| crystal | symmetry | theory | electron effective mass [m₀] |
|---|---|---|---|
| AcFeN₃ | C2/m | r2SCAN | 2.70 |